According to r2SCAN+rVV10, HgGaTeI (P3m1, no. 156) has a theoretical band gap of 1.22 eV.